Computed values

crystal & space group & case & theory & remark & result \\
\hline
Ag3In & C2/m & - & PBE+D3 & - & density of electronic states g(E) within roughly 0.4 eV on either side of the Fermi level 0.279 states/eV per atom \\
ordered Hf$_{0.5}$Zr$_{0.5}$O$_2$(010) surface & Pmmn, #59 & 7.1 Å film & PBE & - & conduction band minimum below the vacuum level 2.26 eV \\
NiAl$_7$ & P$\bar{1}$, #2 & neutral aluminum-on-nickel antisite defect, 32-atom cell, Ni-rich & r²SCAN & doubtful: it includes the strain energy of another functional's geometry & energy of formation 0.91 eV \\
CaCuP & P6$_3$/mmc, #194 & mercury-for-copper substitution, 1 in 8 & vdW-DF2 & - & density of electronic states g(E) within roughly 0.4 eV on either side of the Fermi level 0.285 states/eV per atom \\
Ca$_2$Mg$_4$As$_3$N & Cm, #8 & - & HSE06+D4 & - & computed bandgap 1.15 eV \\
ordered NiGe$_{0.5}$Si$_{0.5}$(010) surface & Pmc2$_1$, #26 & 11.2 Å film & LDA & - & work function Φ 4.71 eV \\
RbKH2 & R-3m & (11-20) surface, 8.3 Å film & r²SCAN & - & conduction band minimum below the vacuum level 0.54 eV \\
HfIr3 & Pm-3m & (111) surface, 9.1 Å film & PET-MAD-S 1.6 (machine-learned potential) & - & surface energy per unit area 2.70 J/m^2 \\